| crystal | system | theory | remark | result |
|---|---|---|---|---|
| α-cristobalite SiO2(101) with 4.9 single silanols per nm² | reaction O-Si(OMe)3* + H2O → O-Si(OH)(OMe)2* + MeOH (co-reactant's ligand exchange; following O-H* + Si(OMe)4 → O-Si(OMe)3* + MeOH; the grafted Si is bonded to one O of the surface), 1.63 nm² cell | r2SCAN+rVV10 | this method missed its lab check on barriers; a higher saddle may lie on the way | transition-state energy above the adsorbed reactants 1.14 eV; transition-state energy relative to the separated reactants 0.38 eV; E(TS) − E(adsorbed products) 0.90 eV |
| bare Si(100), with buckled dimers (p(2×2)) | reaction SiH2Cl2 → SiH2Cl* + Cl* (dissociative adsorption), 1.18 nm² cell | RPBE//r2SCAN+rVV10 | r2SCAN+rVV10 missed its lab check on barriers; a barrierless path may exist | transition-state energy above the adsorbed reactants 0.11 eV; transition-state energy relative to the separated reactants 0.21 eV; activation energy of the backward reaction 1.77 eV; overall energy barrier (largest rise from any state to a subsequent one) 0.21 eV |
| Ge(111):H (1 H per top Ge) | etch step H(g) → H (on the site's neighbour Ge), with the surface's Ge-Ge parted (the first reaction of H• near the Ge-Ge back bond of (*Ge)3GeH), periodic slab with a lateral area of 1.25 nm² | r2SCAN+rVV10 | this method missed its lab check on barriers; another bond may react more easily; no saddle was found; semilocal DFT tends to lower or remove radicals' barriers | ΔE‡ relative to the initial state of the path 0.00 eV |
| F-terminated wurtzite ZnO(10-10) with 11.9 F/nm² | ligand transfer F* + SiF2Cl2 → Cl* + SiF3Cl, which hands Cl to a top Zn atom (originally bonded to 4 F and 1 O), lateral cell area of 1.34 nm² | r2SCAN+rVV10 | this method missed its lab check on barriers; the surface is metastable, as it has a lower form | ΔE‡ relative to the adsorbed state 0.39 eV; transition-state energy relative to the separated reactants -0.11 eV; reverse reaction barrier with the products still adsorbed 1.44 eV; overall activation barrier including product desorption (maximum energy increase from any state to a subsequent one) 0.45 eV |
| α-Al2O3(0001) slab with a fluorinated surface holding 15.3 F per nm² | ligand transfer F* + Si(CH3)3(OCH3) → OCH3* + SiF(CH3)3, which hands OCH3 to a top Al atom (originally bonded to 3 O and 3 F), lateral cell area of 1.37 nm² | RPBE//r2SCAN+rVV10 | r2SCAN+rVV10 missed its lab check on barriers; a surface atom is also pulled from its site | ΔE‡ relative to the adsorbed state 2.02 eV; transition-state energy relative to the separated reactants 2.27 eV; reverse reaction barrier with the products still adsorbed 0.83 eV |
| β-Si3N4(0001) with 6.0 NH2 and 6.0 NH per nm² | reaction N-H* + Mg(EtCp)2 → N-Mg(EtCp)* + EtCpH (first ligand exchange), 1.50 nm² cell | HSE06-D3(BJ)//r2SCAN+rVV10 | r2SCAN+rVV10 missed its lab check on barriers | transition-state energy above the adsorbed reactants 1.36 eV; transition-state energy relative to the separated reactants 0.43 eV; E(TS) − E(adsorbed products) 0.50 eV |
| Cl-terminated (-111) surface of monoclinic HfO2 with 9.2 Cl atoms per nm² | ligand transfer Cl* + Zn(CH3)2 → CH3* + ZnCl(CH3), which hands CH3 to a top Hf atom (originally bonded to 4 O and 3 Cl), lateral cell area of 1.31 nm² | HSE06-D3(BJ)//r2SCAN+rVV10 | r2SCAN+rVV10 missed its lab check on barriers; includes the strain of a crowded layer | ΔE‡ relative to the adsorbed state 0.91 eV; transition-state energy relative to the separated reactants 0.43 eV |
| MgF2 (110) surface | ligand transfer F* + HCOOH → HCOO* + HF, which hands HCOO to a top Mg atom (originally bonded to 5 F), lateral cell area of 1.58 nm² | r2SCAN+rVV10 | this method missed its lab check on barriers; a lower path may exist | ΔE‡ relative to the adsorbed state 1.20 eV; transition-state energy relative to the separated reactants -0.37 eV; reverse reaction barrier with the products still adsorbed 1.31 eV; overall activation barrier including product desorption (maximum energy increase from any state to a subsequent one) 1.29 eV |
| Ta2O5 with an amorphous structure | reaction Ta-O + HCl → Ta-Cl + H-O of one molecule with one Ta-O bond, at the bond with the most stable TS found | r2SCAN on r2SCAN+rVV10 geometries | barely checked against measurements; a learned potential made the glass; probably about 0.2 eV too low, to judge by coupled cluster on molecules; the search is unsure in glasses with a metal; the molecule may have easier ways to react; the attacked bond doesn't fully break; a higher saddle may lie on the way | ΔE‡ relative to the molecule's lowest minimum beside the bond 0.24 eV |
| hydroxylated bixbyite In2O3(111) (3.4 bridging OH nm⁻²) | reaction O-SnCl3* + H2O → O-SnCl2(OH)* + HCl (co-reactant's ligand exchange; following O-H* + SnCl4 → O-SnCl3* + HCl; the grafted Sn is bonded to one O and one OH of the surface), 1.78 nm² slab cell | ωB97M-V//r2SCAN+rVV10 | r2SCAN+rVV10 missed its lab check on barriers; no saddle was found; the barrier may be largely the molecule's release from another site | transition-state energy relative to the adsorbed state 1.62 eV |
| α-AlF3(01-12) at its sixfold site | ligand transfer F* + HI → I* + HF, which hands I to a top Al atom (originally bonded to 6 F), 1.92 nm² cell | r2SCAN+rVV10 | this method missed its lab check on barriers; a higher saddle may lie on the way; the barrier may be largely the molecule's release from another site | ΔE‡ relative to the adsorbed state 1.13 eV; transition-state energy relative to the separated reactants 0.28 eV; reverse reaction barrier with the products still adsorbed 1.39 eV; overall activation barrier including product desorption (maximum energy increase from any state to a subsequent one) 1.62 eV |
| hydroxylated rutile SnO2(110), with 4.7 terminal OH and 4.7 bridging OH per nm² | reaction O-H* + O-SnBr3* → (O)2SnBr2* + HBr (later ligand exchange; following O-H* + SnBr4 → O-SnBr3* + HBr; the grafted Sn is bonded to one O and one OH of the surface), 1.29 nm² cell | HSE06-D3(BJ)//r2SCAN+rVV10 | r2SCAN+rVV10 missed its lab check on barriers; sensitive to the slab's thickness | barrier height 1.17 eV; reverse activation barrier measured from the adsorbed final state 0.02 eV; effective energy barrier including the desorption step (largest climb from any state to any later state) 1.48 eV |
| hydroxylated hexagonal La2O3(0001), with 10.0 OH per nm² | reaction O-H* + HfCp(NMe2)3 → O-Hf(C5H5)(NMe2)2* + HNMe2 (first ligand exchange), 1.20 nm² cell | HSE06-D3(BJ)//r2SCAN+rVV10 | r2SCAN+rVV10 missed its lab check on barriers | transition-state energy above the adsorbed reactants 0.30 eV; transition-state energy relative to the separated reactants -1.31 eV; E(TS) − E(adsorbed products) 0.82 eV; overall Ea (max. rise from any state to a later state, incl. desorption) 0.30 eV |
| amorphous Si2N2O with 1.7 × 10¹⁴ NH2/cm², 3.4 × 10¹⁴ OH/cm² and 3.4 × 10¹⁴ NH/cm² | etch step (*NH)2(*O)Si(OH) + HF(g) + HF(g) → (*NH)2SiF(OH) + *OH + HF(g) (HF breaking the Si-O back bond, with a second HF as the proton's relay), central Si with r(Si–O) = 1.62, 1.66 Å and r(Si–N) = 1.70, 1.73 Å before reaction, scissile bond 1.66 Å, A_cell = 1.18 nm² | rev-vdW-DF2//r2SCAN+rVV10 | r2SCAN+rVV10 missed its lab check on barriers; a higher saddle may lie on the way; a lower path may exist; its edge-sharing tetrahedra may be unusually reactive; one patch of a glass that a learned potential made; one site of one small amorphous model; the surface is metastable, as it has a lower form | intrinsic activation barrier (referenced to the adsorbed reactants) 2.61 eV; transition-state energy relative to the separated reactants 0.91 eV; E(TS) − E(adsorbed products) 1.92 eV |
| GeO2 with an amorphous structure | reaction Ge-O + CH3OH → Ge-OCH3 + H-O of one molecule with one Ge-O bond, on average for 3 bonds taken as representative | rev-vdW-DF2 on r2SCAN+rVV10 geometries | barely checked against measurements; a learned potential made the glass; probably about 0.2 eV too low, to judge by coupled cluster on molecules; at some sites the attacked bond doesn't fully break; at some sites a higher saddle may lie on the way; at some sites it includes the molecule's move from another atom, where it may react more easily | ΔE‡ relative to the molecule's lowest minimum beside the bond 1.21 eV |
| a-SiC:H with 42 at.% H (modeled as Si40C44H60) | reaction Si-CH3 + HBr → Si-Br + CH4 of one molecule with one Si-CH3 bond, at the bond with the most stable TS found | r2SCAN+rVV10 | barely checked against measurements; the glass is a bond-switching model; probably about 0.2 eV too low, to judge by coupled cluster on molecules; a higher saddle may lie on the way | ΔE‡ relative to the molecule's lowest minimum beside the bond 0.69 eV |
| 4H-SiC(000-1) with every top-layer C atom bearing a single H | etch step (*Si)3CH + Br(g) → (*Si)3C• + HBr(g) (Br• taking H), lateral cell area of 0.98 nm² | RPBE//r2SCAN+rVV10 | r2SCAN+rVV10 missed its lab check on barriers; no saddle was found; on the hexagonally stacked one of this polytype's two terraces; semilocal DFT tends to lower or remove radicals' barriers; the gas has taken charge in one state, which semilocal DFT tends to put too low | ΔE‡ relative to the adsorbed state 1.14 eV |
| otherwise chlorine-terminated Si(001)-2×1 surface | reaction F* + H* → HF(g) (recombinative desorption) at the two atoms of one dimer (Si-F and Ge-H), periodic cell with a 2.36 nm² cross section | RPBE//r2SCAN+rVV10 | r2SCAN+rVV10 missed its lab check on barriers | activation energy Ea 2.28 eV; E(TS) − E(adsorbed products) 0.16 eV; overall Ea (max. rise from any state to a later state, incl. desorption) 2.28 eV |
| unpassivated Cu(100) surface | reaction Ti(NMe2)4 → Ti(NMe2)3* + NMe2* (dissociative adsorption), 1.01 nm² slab cell | rev-vdW-DF2//r2SCAN+rVV10 | r2SCAN+rVV10 missed its lab check on barriers; crowded by its periodic images | transition-state energy relative to the adsorbed state 0.54 eV; transition-state energy relative to the separated reactants -0.62 eV; barrier for the reverse reaction 0.08 eV; overall energy barrier (largest rise from any state to a later one) 0.54 eV |
| clean (110) face of GaAs | reaction H2O(g) → OH* + H* (dissociative adsorption; OH goes to the Ga atom and H to the As atom) at two top atoms that face each other across a trough (bare Ga and bare As), 1.35 nm² slab cell | rev-vdW-DF2//r2SCAN+rVV10 | r2SCAN+rVV10 missed its lab check on barriers | transition-state energy relative to the adsorbed state 0.86 eV; transition-state energy relative to the separated reactants 0.07 eV; barrier for the reverse reaction 0.16 eV |